At the SCAN level, AgSbBr4 (P2/m) (remark: doubtful: it includes the strain energy of another functional's geometry) shows an E_f of -0.67 eV/atom.

According to RPBE, ZnSnO3 (C2/m) (remark: doubtful: it includes the strain energy of another functional's geometry) has an E_f of -1.36 eV/atom.